## CsFeGaF6 (P312, #149)
HSE06 results
net magnetic moment μ: 0.44 μ_B/atom

## CaPtP (P63/mmc), (11-20) surface, 6.0 Å film
r2SCAN results
average nearest-neighbour interatomic distance: 2.529 Å
distance between the top and bottom atomic planes of the slab: 4.193 Å
minimum interatomic distance: 2.247 Å